crystal  case  method  remark  result
surface step CH3C(O)CHCHCHCH* + O* → CH2C(O)CHCHCHCH* + OH* on the (111) face of platinum  -  r2SCAN+rVV10//rev-vdW-DF2  the same calculation in rev-vdW-DF2 missed its lab check; the barrier may be too low, as DFT didn't follow the whole path  Ea relative to separately adsorbed reactants 1.10 eV
the reaction Ru(cymene)(chd)* + O* → Ru(cymene)* + cyclo[CH(O)CH2CH2CHCHCH]* on Ru(10-11)  chd: 1,3-cyclohexadiene, cymene: p-cymene  optB88-vdW//rev-vdW-DF2  the same calculation in rev-vdW-DF2 missed its lab check; the path may rise further; a much lower path may exist; only an estimate, as no saddle converged  Ea relative to separately adsorbed reactants 1.62 eV
reaction step RuF5* + Al(CH3CH(CH2)CH3)3* → RuF4* + Al(CH3CH(CH2)CH3)3F* on RuAl(110) with both Al and Ru in the terminating layer  -  RPBE//rev-vdW-DF2  close to its periodic image, so may depend on the cell's size; further bonds break past the saddle  Ea relative to separately adsorbed reactants 0.73 eV
reaction of adsorbed IrH(CO)4 with adsorbed O to give adsorbed IrH(CO)3 and adsorbed CO2 on Ir(111) pre-covered with 7.4 O atoms per nm²  1.61 nm² cell  rev-vdW-DF2  this method missed its lab check on clean surfaces' barriers; an adsorbed state may be short-lived; the barrier may be too low, as DFT didn't follow the whole path; DFT didn't follow the whole path; an earlier saddle may be higher  Ea relative to separately adsorbed reactants 0.67 eV
reaction NiCl2* + Si* → NiCl* + SiCl* on Ni/Si-terminated NiSi(111) precovered with 2.6 Si per nm²  1.16 nm² cell  rev-vdW-DF2  this method missed its lab check on clean surfaces' barriers; it may split as it lands  Ea relative to separately adsorbed reactants 0.44 eV
reaction of adsorbed MoCl4 with adsorbed Si to give adsorbed MoCl3 and adsorbed SiCl on Mo(321) pre-covered with 5.4 Si atoms per nm²  1.11 nm² cell  optB88-vdW//rev-vdW-DF2  the same calculation in rev-vdW-DF2 missed its lab check on clean surfaces' barriers; it may split as it lands  Ea relative to separately adsorbed reactants 0.34 eV
reaction Zr(CH3)CpCl2* + H* → ZrCpCl2* + CH4* on Al-terminated D023-ZrAl3(110)  -  rev-vdW-DF2  this method missed its lab check  Ea relative to separately adsorbed reactants 0.82 eV
surface step Rh(CH2CHCH2)3* + O* → Rh(CH2CHCH2)2* + CH2CHCH2O* on the (111) face of rhodium  -  r2SCAN+rVV10//rev-vdW-DF2  the same calculation in rev-vdW-DF2 missed its lab check; a lower path, on which other bonds change too, may exist; the barrier may be far too high, as the path may not begin at the reactant's lowest pose; only an estimate, as no saddle converged; the slab's lower magnetic state isn't used  Ea relative to separately adsorbed reactants 0.84 eV
reaction Ti(CH3)2Cp2* + H* → Ti(CH3)2(Cp)* + CpH* on Si/Ti-terminated C54-TiSi2(131) (axes a < b < c)  -  RPBE//rev-vdW-DF2  the path may rise further; only an estimate, as no saddle converged  Ea relative to separately adsorbed reactants 0.51 eV
reaction Ni(tmeda)Cl* + Al(C2H5)3Cl* → Ni(tmeda)(C2H5)Cl* + Al(C2H5)2Cl* on Al-terminated Ni2Al3(10-11)  tmeda: tetramethylethylenediamine  r2SCAN+rVV10//rev-vdW-DF2  the same calculation in rev-vdW-DF2 missed its lab check; the path may rise further; only an estimate, as no saddle converged  Ea relative to separately adsorbed reactants 1.15 eV
the reaction SiN(CH3)2* + H* → HN(CH3)2* + Si* on Si/Ti-terminated Ti5Si3(0001)  -  r2SCAN+rVV10//rev-vdW-DF2  the same calculation in rev-vdW-DF2 missed its lab check; run without spin, with rev-vdW-DF2's change with spin added; the program warned about an electronic state; the saddle is only one stage's, and another may be higher; a much lower path may exist; DFT didn't follow the whole path  Ea relative to separately adsorbed reactants 2.53 eV
reaction TaCp2* + H* → Ta(Cp)* + CpH* on N-terminated ε-TaN(10-11)  -  optB88-vdW//rev-vdW-DF2  the same calculation in rev-vdW-DF2 missed its lab check; the barrier may be far too high, as the path may not begin at the reactant's lowest pose  Ea relative to separately adsorbed reactants 3.26 eV
elementary step Si3H8(ads) + Cl(ads) → SiH3SiH2SiH2(ads) + HCl(ads) on Si-terminated CoSi2(111) at a precoverage of 9.0 Cl nm⁻²  1.12 nm² cell  optB88-vdW//rev-vdW-DF2  the same calculation in rev-vdW-DF2 missed its lab check on clean surfaces' barriers; the surface itself rearranges; the layer rearranges into a higher form than its reference, and a lower one may exist; the barrier may be too high, as the path starts above the reactants' lowest state; may include a further rebuilding of the surface; a lower path may have been missed; only an estimate, as no saddle converged  Ea relative to separately adsorbed reactants 3.87 eV; reverse Ea relative to isolated adsorbed products 2.95 eV
reaction Al(CH3CH(CH2)CH3)3* + CuCl* → Al(CH3CH(CH2)CH3)3Cl* + Cu* on Al/Cu-terminated θ-CuAl2(101)  -  rev-vdW-DF2  this method missed its lab check; only an estimate, as no saddle converged  Ea relative to separately adsorbed reactants 0.51 eV
surface reaction of adsorbed MoO2Br2 with adsorbed H, giving adsorbed MoO2Br and HBr, on Si-terminated tetragonal MoSi2(112) carrying 7.3 pre-adsorbed H per nm²  1.24 nm² cell  RPBE//rev-vdW-DF2  the surface itself rearranges; the layer rearranges into a higher form than its reference, and a lower one may exist  Ea relative to separately adsorbed reactants 1.07 eV
the reaction Hf(N(CH3)2)4* + H* → Hf(N(CH3)2)3* + HN(CH3)2* on Si-terminated HfSi(210) (axes b < c < a)  -  optB88-vdW//rev-vdW-DF2  the same calculation in rev-vdW-DF2 missed its lab check; the saddle is only one stage's, and another may be higher; DFT didn't follow the whole path  Ea relative to separately adsorbed reactants 1.07 eV
elementary step Si3H8(ads) + Cl(ads) → SiH3SiH2SiH2(ads) + HCl(ads) on Si-terminated NbSi2(10-12) at a precoverage of 9.1 Cl nm⁻²  1.53 nm² cell  RPBE//rev-vdW-DF2  the surface itself rearranges; an adsorbed state may be short-lived; it may split as it lands; the layer rearranges into a higher form than its reference, and a lower one may exist; the layer has a lower arrangement that the search missed; the barrier may be too high, as the path starts above the reactants' lowest state; the search may have missed a lower arrangement of the layer; may include a further rebuilding of the surface  Ea relative to separately adsorbed reactants 3.34 eV
the reaction HfCp2Cl2* + H* → HfCpCl2* + CpH* on Hf/N-terminated HfN(100)  -  optB88-vdW//rev-vdW-DF2  the same calculation in rev-vdW-DF2 missed its lab check; a lower minimum lies just before the saddle; only an estimate, as no saddle converged  Ea relative to separately adsorbed reactants 0.94 eV
reaction TiCpCl3* + Si* → TiCpCl2* + SiCl* on Si-terminated TiSi(210) (axes b < c < a)  -  r2SCAN+rVV10//rev-vdW-DF2  the same calculation in rev-vdW-DF2 missed its lab check; the saddle is only one stage's, and another may be higher; DFT didn't follow the whole path  Ea relative to separately adsorbed reactants 0.65 eV
the reaction Pt(CH3)3(Cp)* + H* → Pt(CH3)2(Cp)* + CH4* on Si-terminated PtSi(011) (axes b < a < c) precovered with 2.5 H per nm²  1.58 nm² cell  rev-vdW-DF2  this method missed its lab check on clean surfaces' barriers  Ea relative to separately adsorbed reactants 1.01 eV; transition-state energy relative to that on the clean surface, both referenced to the gas phase 0.04 eV
reaction H2* + I* → HI* + H* on Si-terminated ZrSi2(021) (axes c < a < b)  -  optB88-vdW//rev-vdW-DF2  the same calculation in rev-vdW-DF2 missed its lab check  Ea relative to separately adsorbed reactants 1.42 eV